DFT results

r2SCAN+rVV10 gives La4Th2C3 in P-3m1 a net magnetic moment of 0.1 μB/atom.

DFT-PBEsol gives Sb solute in Ag under −1.4 GPa at T = 415 °C (remark: positive pressure is hydrostatic tension) an exchange barrier of 0.524 eV and a solute's relaxation volume of 6.74 Å³.

DFT (r2SCAN) predicts that AcPdCu4 in Cmmm has a volume of 17 Å³/atom.

DFT (r2SCAN) gives Cs2HgF4 in I4/mmm a holes' distance to the next band at their edge of 0.17 eV, an electrons' least distance to the next band, among the states near their edge of 3.79 eV and a holes' least distance to the next band, among the states near their edge of 0.09 eV.

VASP (HSE06 single points, Freysoldt) predicts that fourfold vacancy beside Ti and Sc in polar HfO2 at Δμ(O) = −4.5 eV (remark: Fermi level 2 eV below the conduction edge) has a formation energy of 2.09 eV.

VASP (PBE, initial state) gives a surface made up of H3CO–Si–Si(O)–Cl dimers a O 1s shift of -0.33 eV, a Si 2p shift of the left atom of 0.32 eV and a Si 2p shift of the right atom of 0.82 eV.

VASP (r2SCAN) predicts that strained InP:Ca with N_Ca = 4×10¹³ cm⁻³ and ε = +0.6% has a binding energy of 28.9 meV and a rms radius of 3.38 nm.

DFT (r2SCAN) gives TbRe2SiC in Cmcm a density of 12.24 g/cm³, an energy above competing phases of -33 meV/atom and a states at Fermi level of 0.43 per eV per atom.

VASP (PBEsol) predicts that aluminum-doped 4H-SiC with a doping concentration of 10^20.7 cm⁻³, grown at 1350 °C, an anion share of 1 and a hydrogen pressure of 10^−1 bar (remark: hydrogen from H2 or its compound with the anion, whichever gives it the lower chemical potential) has a log10 of the holes per cm³ of 20.70, an acceptor level of 0.160 eV and a supersaturation of 0.673 eV.

DFT (r2SCAN) gives CuGa in C2/m a density of 7.96 g/cm³, an energy above competing phases of 5 meV/atom, a cohesive energy of 3.47 eV/atom and a states at Fermi level of 0.23 per eV per atom.

r2SCAN+rVV10 predicts that ScPd in Pm-3m has a density of 7.11 g/cm³, an energy above competing phases of -69 meV/atom, a cohesive energy of 5.23 eV/atom and a states at Fermi level of 0.59 per eV per atom.

DFT (r2SCAN) gives spinel MgIn2O4 in Fd-3m a net magnetic moment of 0.0 μB/atom.

DFT (r2SCAN) predicts that LaLuAg2Pb2 in P3m1 has a net magnetic moment of 0.0 μB/atom.

r2SCAN+rVV10 predicts that KLaTe2 in R-3m has a density of 4.68 g/cm³, an energy above competing phases of -92 meV/atom and a cohesive energy of 4.27 eV/atom.

DFT-PBE gives the (10-11) surface of hexagonal close-packed elemental rhodium a surface energy of 2.1 J/m2.

hybrid DFT (HSE06) gives CuAuI2 in Cmme a calculated band gap of 2.1 eV.